Calculated properties

1. Sn substituting for Co at the Σ11 (113)[1-10] symmetric tilt grain boundary in fluorite CoSi2, substituting on the most compressed Co site, one solute atom per 0.94 nm²: r2SCAN meta-GGA (remark: not checked against measurements) segregation energy E_seg (zero: solute substituting in bulk CoSi2, negative: bound) 1.55 eV